First-principles data

With rev-vdW-DF2//r2SCAN+rVV10, we obtain for the reaction O-SiCl3* + H2 → O-SiHCl2* + HCl (co-reactant's ligand exchange; following O-H* + SiCl4 → O-SiCl3* + HCl; the grafted Si is bonded to one O of the surface) on OH-terminated α-cristobalite SiO2(101) with 4.9 OH nm⁻² as single silanols (simulation box cross-sectional area: 1.63 nm2) (remark: r2SCAN+rVV10 missed its lab check on barriers) a reaction barrier with respect to the adsorbed initial state of 2.16 eV, a transition-state energy relative to the separated reactants of 2.09 eV, an E(TS) − E(adsorbed products) of 1.40 eV and an overall barrier for reaction and desorption, taken as the largest uphill energy difference from any earlier to any later state of 2.16 eV. With HSE06-D3(BJ)//r2SCAN+rVV10, we obtain for the etch step (*Ge)2(*GeH)Ge(OH) + HF(g) → (*Ge)(*GeH)GeF(OH) + *GeH (HF breaking the Ge-Ge back bond) on (OH + H)/Ge(100)-(2×1) (one pair on each dimer, every OH on the same side of the row) (Ge site (starting bonds O 1.80, Ge 2.44, Ge 2.45, Ge 2.52 Å) whose 2.44 Å bond is broken, cell area 1.28 nm²) (remark: r2SCAN+rVV10 missed its lab check on barriers) an activation energy Ea with respect to the adsorbed reactant state of 1.99 eV, a transition-state energy relative to the separated reactants of 1.25 eV and an energy barrier for the reverse reaction of 1.14 eV.